DFT results

DD-RSH-CAM gives Mo on In's site in zinc-blende InSb (F-43m) (remark: this method missed its lab check) a highest stable charge of 1 e and a lowest stable charge of 0.00 e.
HSE06 predicts that interstitial Fe in β-Ga2O3 (C2/m) (remark: a lower state may be missing; a charge may not be stable; the carriers may be the host's own; a further charge may be stable; this method missed its lab check) has a highest stable charge of 4 e.
HSE06 predicts that the Fe_Si defect in quartz (SiO₂) (P3₂21, no. 154) (remark: this method missed its lab check) has a highest stable charge of 1 e and a lowest stable charge of -2 e.
r²SCAN with HSE06 band edges predicts that the Ru_Ga defect in zinc-blende GaAs (F4̄3m, no. 216) has a highest stable charge of 1 e.
r²SCAN+rVV10 with HSE06 band edges predicts that interstitial F in wurtzite CdSe (P63mc) (remark: a lower state may be missing; a charge may not be stable; a further charge may be stable) has a highest stable charge of 1 e and a lowest stable charge of -1 e.
r²SCAN+rVV10 with HSE06 band edges predicts that the Ce_B defect in h-BN (remark: not checked against measurements) has a highest stable charge of 1 e and a lowest stable charge of -1 e.
HSE06 predicts that the Sn_Ga defect in zinc-blende GaP (remark: a further charge may be stable; this method missed its lab check) has a highest stable charge of 1 e and a lowest stable charge of 0.00 e.
DD-RSH-CAM gives Ta on Ge's site in alpha-GeTe (R3m) (remark: a charge may not be stable; a further charge may be stable; this method missed its lab check) a highest stable charge of 3 e.
DD-RSH-CAM predicts that C on N's site in Ta3N5 (Cmcm) (on the 4c site with 4 Ta neighbours at a mean 2.14 Å) (remark: a lower state may be missing; a further charge may be stable; this method missed its lab check) has a highest stable charge of 5 e and a lowest stable charge of -1 e.
HSE06 gives S on N's site in InAl7N8 (Cm) (an ordered alloy, on the 2a site with 4 Al neighbours at a mean 1.94 Å) (remark: a further charge may be stable; this method missed its lab check) a highest stable charge of 1 e and a lowest stable charge of 0.00 e.
HSE06 gives interstitial Cl in wurtzite GaN (P63mc) (remark: a lower state may be missing; this method missed its lab check) a highest stable charge of 1 e and a lowest stable charge of -1 e.
r²SCAN with HSE06 band edges gives the Crᵢ defect in diamond (C) (remark: a lower state may be missing) a highest stable charge of 2 e.